compound & space group & method & remark & result \\
\hline
SrO(100) deposited on Cu$_{2}$O(110) & - & r2SCAN+rVV10 with HSE06 band edges & - & valence offset (film less substrate) -1.19 eV; conduction offset (film less substrate) 1.64 eV \\
Hg$_{2}$GeSe$_{4}$(001) grown on InGaN$_{2}$(100) [wurtzite (11-20)] & - & r2SCAN+rVV10 & - & work of separation 0.955 J/m²; shortest distance across 2.13 Å; interface dipole -0.333 eV \\
P63/mmc GaS(0001) on P63/mmc WSe2(0001) & - & r2SCAN+rVV10 with HSE06 band edges & - & valence offset (film less substrate) -1.01 eV; conduction offset (film less substrate) -0.152 eV \\
YCo$_{5}$(10$\bar{1}$0) grown on Ag$_{2}$BaGeS$_{4}$(110) & - & r2SCAN+rVV10 & this method failed a lab check: work of separation & work of separation 1.94 J/m² \\
MnPd(001) grown on cubic PbTiO$_{3}$(100) & - & r2SCAN+rVV10 & this method failed a lab check: work of separation & work of separation 2.22 J/m² \\
LaCd(100) grown on Cu(100), coincidence cell 4 & - & r2SCAN+rVV10 & - & work of separation 2.54 J/m²; shortest distance across 2.69 Å; contact potential -1.54 eV \\
Pt(100)/BeO(10$\bar{1}$0) stack, coincidence cell 4 & - & r2SCAN+rVV10 with HSE06 band edges & this method failed a lab check: a barrier's change between two metals on one substrate & electron barrier 5.73 eV; hole barrier 3.86 eV \\
ThRh$_{3}$(110)/LaSb$_{5}$O$_{12}$(10$\bar{1}$4) stack & - & r2SCAN+rVV10 with HSE06 band edges & this method failed a lab check: a barrier's change between two metals on one substrate & electron barrier 1.69 eV; hole barrier 3.02 eV \\
BL Hf$_{3}$Se$_{2}$ & - & r2SCAN+rVV10 & - & normal stiffness 63.2 GPa/nm; shear stiffness 47.5 GPa/nm; gap between the layers' outermost nuclei 2.72 Å \\
Ti$_{5}$Te$_{8}$(20$\bar{1}$) surface & C2/m & r²SCAN & - & work function 4.16 eV \\
C2/m Al2O3(100) on F-43m CdTe(100) & - & r2SCAN+rVV10 with HSE06 band edges & - & valence offset (film less substrate) -3.49 eV; conduction offset (film less substrate) 1.86 eV \\
P6/mmm YB2(11-20) on Fd-3m HfMo2(100) & - & r2SCAN+rVV10 & - & work of separation 4.12 J/m²; shortest distance across 2.16 Å; contact potential -0.696 eV \\